| Crystal | Space group | Case | Functional | Remark | Result | observed |
|---|---|---|---|---|---|---|
| (001) B1 CsI surface | - | 7.8 Å film | HSE06+D3(BJ) | - | IP 6.12 eV | CsI (Pm-3m): ionisation energy 6.4 eV (photoemission threshold) |
| tetragonal Ga2SbBi | I-42d, #122 | - | PBE | - | V/N 31.7 Å3/atom | - |
| AlGa5Te3Se3 | - | two-dimensional (2D) nanosheet | PBE | - | mean nearest-neighbour distance 2.536 angstrom; thickness between the outermost atoms 4.924 angstrom; lattice constant a 6.890 angstrom; mean interatomic distance between aluminum and its 4 nearest neighbouring atoms 2.605 angstrom; mean interatomic distance between gallium and its 4 nearest neighbouring atoms 2.567 angstrom | - |
| Zr4CrN5 | Immm | - | PET-OMat-S (machine-learned potential) | - | isotropic shear modulus μ (Hill approximation) 125.7 GPa; Hill Young's modulus EH 319.5 GPa; Poisson's ratio (Voigt–Reuss–Hill average) 0.271; speed of sound (longitudinal, polycrystalline) 7.568 km s⁻¹; S-wave velocity of the polycrystalline material 4.244 km s⁻¹; θD^el 621.5 K | - |
| monoclinic CdZnCl4 | P2/m, #10 | two-dimensional (2D) nanosheet, 3 layers | PBE | - | CBM depth below vacuum 3.98 eV | - |
| IrTe2 | C2/m | (001) surface, 9.0 Å film | PET-OMat-S (machine-learned potential) | - | γ_surf 0.72 J m-2 | - |
| (100) tetragonal RuCuAl4 surface | I422, #97 | 11.9 Å film | PET-OMat-S (machine-learned potential) | - | γ_surf 1.57 J m-2 | - |
| NbWSi4 | - | (100) film, about 8 Å thick ({001} on the underlying tetragonal axes) | PBEsol | - | work function φ 4.30 eV | - |
| SnSiGe2 | P63mc | (10-10) surface, 14.3 Å film, hydrogen-capped | PBE | - | calculated bandgap 0.32 eV | - |
| CdGeBr2Cl4 | - | two-dimensional (2D) nanosheet | PBE | - | IP 7.32 eV | - |
| monoclinic Bi4O4IBr3 | Pm, #6 | - | PBEsol | - | S-wave velocity of the polycrystalline material 1.568 km s⁻¹; θD^el 184.4 K | - |
| orthorhombic Ta2O5 | Cmmm, #65 | point defect N_O (site 2 of 3), 5% N | HSE06@PBE | doubtful | calculated largest eigenvalue gap in the neighborhood of the Fermi level 2.161 eV | undoped Ta2O5 (phase not stated): band gap 4.0 eV |
| (010) monoclinic La3LuO6 surface | Cm, #8 | 3.8 Å film | r²SCAN | - | γ_surf 0.91 J m-2 | - |
| orthorhombic Sn3GeO8 | Immm, #71 | point defect Bi_Sn (site 2 of 2), 1 in 6 | revPBE+D3(BJ) | doubtful: it includes the strain energy of another functional's geometry | energy of substitution 2.76 eV | - |
| trigonal ZrTi2N3 | P-3m1, #164 | neutral point defect Zr_Ti, 24-atom cell | r²SCAN | - | DOS near EF (about ±0.4 eV) 0.362 states/eV per atom | - |
| triclinic Si2GeN4 | P1, #1 | - | B3LYP | - | calculated bandgap 5.94 eV | - |
| (0001) hexagonal La2O3 surface | P-3m1, #164 | 18.1 Å film | r²SCAN | - | CBM depth below vacuum 1.33 eV | La2O3 (P-3m1): electron affinity 1.9 eV |
| (010) orthorhombic PdNiGeSi surface | Pmn2_1, #31 | 17.1 Å film | PBE+D2 | doubtful: it includes the strain energy of another functional's geometry | γ_surf 1.86 J m-2 | - |
| tetragonal KNaLi2Se2 | P4mm, #99 | point defect Br_Se (site 1 of 2), 1 in 8 | MACE-MPA-0 (machine-learned potential) | - | energy of substitution -0.04 eV | - |
| hexagonal PbSiC2 | P6_3mc, #186 | - | HSE06@PBE | - | calculated bandgap 1.08 eV | - |
| trigonal PtSeTe | P3m1, #156 | point defect Al_Pt, 1 in 9 | PBE+D3(BJ) | - | DOS near EF (about ±0.4 eV) 0.326 states/eV per atom | - |
| (11-20) rhombohedral CdHgS2 surface | R3m, #160 | 8.4 Å film | PBEsol | - | IP 5.84 eV | - |
| (111) L12 Ni3Fe surface | Pm-3m, #221 | 8.1 Å film | PBEsol | - | mean nearest-neighbour distance 2.414 angstrom; slab thickness between the outermost nuclei 5.972 angstrom; shortest nearest-neighbor distance 2.391 angstrom | - |
| MoO3 | P4/nmm | - | r²SCAN | doubtful: the gap is so narrow that the bands may be crossed or inverted | calculated bandgap 0.11 eV | MoO3 (Pnma): optical gap 3.05 eV (approximate) |
| rhombohedral PbAl2SnO6 | R3, #146 | - | HSE06@PBE | - | calculated energy gap between occupied and unoccupied states 2.363 eV | - |
| SnSe | - | sheet | PBEsol | - | CBM depth below vacuum 3.49 eV | - |
| WMoS2Se2 | Pm | sheet, 2 layers | MS2 | doubtful | CBM depth below vacuum 3.63 eV | - |
| Al7GaP2As6 | Imm2 | - | GFN1-xTB (tight binding) | - | V/N 21.7 Å3/atom | - |
| rhombohedral TiBiFeRuO6 | R3, #146 | - | HSE06 | - | maximum atom-resolved spin moment 4.099 μ_B | - |
| (001) monoclinic FeTi2S4 surface | C2/m, #12 | 15.2 Å film | PBEsol | doubtful | work function φ 5.04 eV | - |
| W5Mo | Cmmm | (010) surface, 6.8 Å film | r2SCAN+SOC | - | work function φ 4.91 eV | - |
| PdNi | - | thin (110)-oriented layer, about 9 Å thick ({100} on the underlying cubic axes), with Pt for the outermost Pd | PBEsol | - | net magnetic moment μ 0.56 μ_B/atom | - |